Simulation summary

According to r²SCAN, orthorhombic Zn5Ni6Y3 in #71 has an interband ε2 (3 eV) of 12 and an interband ε2 (5 eV) of 5.3.
According to r²SCAN, CaLa7 in Fm-3m has an interband ε2 (3 eV) of 7.0 and an interband ε2 (5 eV) of 2.4.
According to r²SCAN, orthorhombic Ga6Cu6Hf in #71 has an interband ε2 (3 eV) of 25 and an interband ε2 (5 eV) of 8.2.
At the r²SCAN level, tetragonal Co5TiMg2B2 in #127 shows an interband ε2 (0.5 eV) of 50, an interband ε2 (0.75 eV) of 28, an interband ε2 (1 eV) of 26, an interband ε2 (1.25 eV) of 24, an interband ε2 (1.5 eV) of 23 and an interband ε2 (2 eV) of 23.
According to r²SCAN, tetragonal Zn4NiMg5 in #123 has an interband ε2 (0.5 eV) of 133, an interband ε2 (0.75 eV) of 87, an interband ε2 (1 eV) of 58, an interband ε2 (1.25 eV) of 47, an interband ε2 (1.5 eV) of 26 and an interband ε2 (2 eV) of 16.
At the r²SCAN+rVV10 level, monoclinic Bi2In6Ca in #12 shows an interband ε2 (3 eV) of 10 and an interband ε2 (5 eV) of 3.5.
At the r²SCAN level, tetragonal Ga3InZn4La2 in #115 shows an interband ε2 (3 eV) of 18 and an interband ε2 (5 eV) of 8.2.
According to r²SCAN, orthorhombic Ga2CuY in #63 has an interband ε2 (0.5 eV) of 48, an interband ε2 (0.75 eV) of 31, an interband ε2 (1 eV) of 20, an interband ε2 (1.25 eV) of 18, an interband ε2 (1.5 eV) of 14 and an interband ε2 (2 eV) of 12.
At the r²SCAN level, tetragonal Sn3GaIr4La2 in #115 shows an interband ε2 (0.5 eV) of 36, an interband ε2 (0.75 eV) of 40, an interband ε2 (1 eV) of 30, an interband ε2 (1.25 eV) of 28, an interband ε2 (1.5 eV) of 23 and an interband ε2 (2 eV) of 17.
According to r²SCAN, tetragonal OsRuAcSi2 in #119 has an interband ε2 (3 eV) of 10 and an interband ε2 (5 eV) of 11.
At the r²SCAN level, tetragonal Zn14AgPd in #123 shows an interband ε2 (0.5 eV) of 80, an interband ε2 (0.75 eV) of 58, an interband ε2 (1 eV) of 50, an interband ε2 (1.25 eV) of 43, an interband ε2 (1.5 eV) of 34 and an interband ε2 (2 eV) of 19.
At the r²SCAN level, monoclinic PtIrLa2 in #11 shows an interband ε2 (0.5 eV) of 19, an interband ε2 (0.75 eV) of 12, an interband ε2 (1 eV) of 11, an interband ε2 (1.25 eV) of 14, an interband ε2 (1.5 eV) of 20 and an interband ε2 (2 eV) of 25.
At the r²SCAN level, rhombohedral Zn12Mg5Sr2 in #166 shows an interband ε2 (3 eV) of 11 and an interband ε2 (5 eV) of 2.8.
At the r²SCAN level, hexagonal AlZn3Ag3 in #176 shows an interband ε2 (0.5 eV) of 69, an interband ε2 (0.75 eV) of 21, an interband ε2 (1 eV) of 11, an interband ε2 (1.25 eV) of 7.7, an interband ε2 (1.5 eV) of 7.0 and an interband ε2 (2 eV) of 17.
According to r²SCAN, tetragonal MoTi2Sc in #123 has an interband ε2 (3 eV) of 17 and an interband ε2 (5 eV) of 7.8.
According to r²SCAN, rhombohedral Zn3Rh4Sc in #166 has an interband ε2 (0.5 eV) of 59, an interband ε2 (0.75 eV) of 27, an interband ε2 (1 eV) of 18, an interband ε2 (1.25 eV) of 19, an interband ε2 (1.5 eV) of 17 and an interband ε2 (2 eV) of 17.
According to r²SCAN, hexagonal Sn3Au6Sr2 in #189 has an interband ε2 (3 eV) of 10 and an interband ε2 (5 eV) of 4.9.
At the r²SCAN level, TiIr5 in Cmmm shows an interband ε2 (0.5 eV) of 115, an interband ε2 (0.75 eV) of 76, an interband ε2 (1 eV) of 67, an interband ε2 (1.25 eV) of 50, an interband ε2 (1.5 eV) of 45 and an interband ε2 (2 eV) of 40.
According to r²SCAN, tetragonal ZnPt9Hf2 in #123 has an interband ε2 (3 eV) of 22 and an interband ε2 (5 eV) of 11.
At the r²SCAN level, Sc2Ru5GaB2 in P4/mbm shows an interband ε2 (3 eV) of 18 and an interband ε2 (5 eV) of 11.
At the r²SCAN level, cubic Al2Ni6Tb3 in #229 shows an interband ε2 (0.5 eV) of 96, an interband ε2 (0.75 eV) of 63, an interband ε2 (1 eV) of 35, an interband ε2 (1.25 eV) of 26, an interband ε2 (1.5 eV) of 27 and an interband ε2 (2 eV) of 27.
According to r²SCAN, orthorhombic IrTaY in #74 has an interband ε2 (3 eV) of 16 and an interband ε2 (5 eV) of 9.4.
According to r²SCAN, Sc2Mg3Zr in P4/mmm has an interband ε2 (3 eV) of 8.1 and an interband ε2 (5 eV) of 5.7.
According to r²SCAN, hexagonal InAuCa in #194 has an interband ε2 (3 eV) of 7.8 and an interband ε2 (5 eV) of 6.7.